{"formula": "HfO8SiZn4", "sg": "I-4, #82", "case": "neutral Zn_i center, 28-atom host supercell, chemical potentials taken from the elemental phases", "xc": "DFT (PBEsol)", "formation enthalpy [eV]": 2.7}
{"formula": "MoP", "sg": "P3m1", "case": "neutral Mo vacancy, under +2.4% of biaxial strain in the (0001) plane, 36-atom cell, P-rich", "xc": "DFT (PBEsol)", "formation enthalpy [eV]": 1.0}
{"formula": "NiTi2", "sg": "Fm-3m", "case": "neutral Ni vacancy, 24-atom cell, Ni-rich", "xc": "DFT (PBEsol)", "formation enthalpy [eV]": 1.9}
{"formula": "SnSi5C4Ge2", "sg": "P3m1", "case": "neutral C vacancy (site 3 of 4), 36-atom cell, from the pure elements", "xc": "DFT (PBE)", "formation enthalpy [eV]": 1.9}